{"compound": "tetragonal strontium manganese niobium oxide (Sr2MnNbO6)", "space_group": "I4/mmm", "method": "r2SCAN+U", "mass density [g/cc]": 5.53}
{"compound": "YScMg2", "space_group": "Fm-3m", "method": "r2SCAN", "mass density [g/cc]": 2.98}
{"compound": "monoclinic Ga2O6SiSr", "space_group": "C2/c", "method": "r2SCAN", "mass density [g/cc]": 4.29}
{"compound": "monoclinic silver bismuth fluoride (Ag5Bi2F12)", "space_group": "C2/m", "method": "r2SCAN", "mass density [g/cc]": 7.21}